DFT results

[PBE0-D3(BJ)//ωB97X-D3(BJ)] gas-phase dissociative electron attachment e⁻ + InMe3(NMe3) → InMe2(NMe3) + CH3⁻ (remark: not checked against measurements): thermochemical onset at 0 K = 2.81 eV
[r2SCAN-D4//ωB97X-D3(BJ)] electron-impact fragmentation of MnCl3 gas into the cation MnCl2⁺ and the atomic anion Cl⁻ (remark: not checked against measurements): thermochemical onset at 0 K = 8.89 eV
[r2SCAN-D4//ωB97X-D3(BJ)] the gas-phase dissociative electron attachment e⁻ + PbCl → Pb + Cl⁻ (remark: not checked against measurements; an atom's spin-orbit lowering may be too small): thermochemical onset at 0 K = -0.21 eV
[PBE0-D3(BJ)//ωB97X-D3(BJ)] the gas-phase dissociative ionization e⁻ + Y(SH)2 → Y(SH)⁺ + SH + 2 e⁻ (remark: not checked against measurements): thermochemical onset at 0 K = 9.94 eV